Calculated properties

Crystal  Symmetry  Case  Method  Remark  Computed electronic band gap [eV]
half-Heusler TiPtGe  F-43m  +1.2% shear strain between [001] and [110]  DFT-r2SCAN  -  1.05
Ga$_{5}$In$_{2}$N$_{5}$Sb$_{2}$  R3m  -  DFT-r2SCAN  -  0.00
YbTlS$_{2}$  P6$_{3}$/mmc  -  MS2  4f levels left out  1.28
In3AlSb4  Pmm2  -  DFT-HSE06  -  0.74
ScCs$_{3}$F$_{6}$  Fm-3m  cell parameters taken from Rb$_{3}$ScF$_{6}$  DFT-HSE06  -  8.53
cubic PbCsBr$_{3}$  Pm-3m  -  DFT-HSE06  -  2.31
C$_{10}$H$_{10}$O$_{4}$S$_{2}$  P-1  at 4 GPa  DD-r2SCANH  -  4.73
CuS$_{2}$C$_{2}$O$_{6}$F$_{6}$  P-1  uniaxially strained by -1.5% along [010], zero transverse strain  HSE06+D3(BJ)  -  3.83
MoZr$_{2}$Ge$_{6}$  C222  -  HSEsol  -  0.00
Sn$_{3}$P$_{4}$  P-43m  under biaxial strain of +1.6% in the (111) plane  DFT-HSE06  -  1.42
Mg4IrPtAl2  P-6m2  -2% biaxial strain in the (0001) plane  r2SCAN+rVV10  -  0.00
Au$_{2}$Sb$_{3}$  P6$_{3}$/mmc  -  mBEEF  -  0.00
Zn$_{3}$Co$_{4}$Mg  P4/mmm  -  TM  -  0.00
In$_{6}$P$_{4}$SbAs  C222  -  DFT-HSE06  -  0.77
Li14MnCuO9  P3  +3% biaxial strain in the (0001) plane  DFT-r2SCAN  -  0.00
Ir$_{5}$Ca  P6/mmm  -  LDA (VWN)  -  0.00